Pt5RhMg2 in Pbam by r2SCAN -> mean Mg Bader volume 4.9 Å3, mean Rh Bader volume 16.3 Å3, mean Pt Bader volume 18.8 Å3
Ti4Ta2Al3C3 in C2/c by r2SCAN -> elastic constant C11 339 GPa, elastic constant C12 69.6 GPa, elastic constant C13 88.2 GPa, elastic constant C22 337 GPa, elastic constant C23 89.1 GPa, elastic constant C33 296 GPa
SmAsS in Pnma by HSE06 (remark: 4f levels left out) -> calculated VBM–CBM gap 0.00 eV
GaHgSBr in P3m1 by r2SCAN+rVV10 shifted to the HSE06 gap -> calculated absorption threshold measured from the band-gap energy 0.94 eV, direct absorption edge (α = 10 μm⁻¹) 2.66 eV, coefficient of direct absorption for 589 nm light 0.00 per μm, η_max of an ideal 0.5 μm thick solar cell (direct transitions only) 8.6 %
Ti8FeZn3 in P4/mmm by r2SCAN -> average Ti Bader charge 0.68 e, average Fe Bader charge -1.55 e, average Zn Bader charge -1.11 e
Rh2MgBa3O9 in P63/mmc by r2SCAN -> minimum Rh–O interatomic distance 1.91 Å, minimum Mg–O interatomic distance 2.07 Å, minimum Ba–O interatomic distance 2.88 Å
Lu2PbTe4 in P2/m by r2SCAN+rVV10 shifted to the HSE06 gap -> calculated absorption threshold measured from the band-gap energy 0.67 eV, direct absorption edge (α = 10 μm⁻¹) 2.68 eV, coefficient of direct absorption for 589 nm light 0.36 per μm, η_max of an ideal 0.5 μm thick solar cell (direct transitions only) 13.8 %
HfTiIr in Imma by r2SCAN -> average Hf Bader charge 1.37 e, average Ti Bader charge 0.89 e, average Ir Bader charge -2.25 e